When Hf5Fe2Au (I4/mcm) is calculated with AM05, the DOS near E_F (about ±0.4 eV) is 0.872 states/eV per atom. We ran DFT (r2SCAN) on a (10-10) slab of K2AgNiBr6 (R-3) (6.3-Å-thick slab) and found that its valence band maximum below the vacuum level is 6.37 eV. We ran hybrid DFT (HSE06) on VW3Co4Ge4 (Pm) and found that its volume per atom is 12.9 A^3/atom. We ran DFT (r2SCAN) on the V_F^× defect in InCoF6 (R-3) (supercell size: 32 atoms) and found that its spin polarisation of the electronic states near the Fermi level is -100 %, its net magnetic moment of the simulation cell (spin only) is 15 μ_B and its largest local magnetic moment (spin contribution) is 3.186 μ_B.